Simulation summary

the (001) AlHfN4Ta surface [P4_122, #91] was studied in r2SCAN, where its surface energy equals 1.62 J/m2.
Within r2SCAN, the (110) Al5C20N4PSi18 surface [Pm, #6] (remark: may be polar) is found to have a surface energy of 3.12 J/m2.
Within r2SCAN, the (102) BaInPdPtTl surface [P4/nmm, #129] is found to have a surface energy of 0.76 J/m2.
A (001)-oriented surface of cobalt gallate (CoGa2O4) [Imma, #74] was studied in r2SCAN, where its surface energy equals 1.41 J/m2.
the (112) CoMnTi surface [Imma, #74] was studied in r2SCAN, where its surface energy equals 2.36 J/m2.
Within r2SCAN+rVV10, the (0001) surface of ScAl3C3 [P63/mmc] (remark: may be polar) is found to have a surface energy of 2.14 J/m2.
Within r2SCAN+rVV10, the (100) surface of Hg2SiTe4 [I-4] is found to have a surface energy of 0.56 J/m2.
Within r2SCAN, the (110) surface of A15 Nb3Pt [Pm-3n] is found to have a surface energy of 2.73 J/m2.
the (132) Ge3MnNb2Zr3 surface [Immm, #71] was studied in r2SCAN, where its surface energy equals 1.76 J/m2.
Within r2SCAN, the (111) surface of Ta36InSi17C18 [Cm] is found to have a surface energy of 2.10 J/m2.
the (11-23) In3N13P6 surface [R3m, #160] was studied in r2SCAN (remark: may be polar), where its surface energy equals 1.88 J/m2.
Within r2SCAN, the (310) surface of Sr12Ga4Al10O32Te [I-4] is found to have a surface energy of 1.04 J/m2.